DFT results

Calculations on a H interstitial defect in rhombohedral barium titanate in R3m, rhombohedral with DD-RSH-CAM (remark: further charges may be stable) yield an emission peak if radiative (hole capture at charge 0) of 2.91 eV.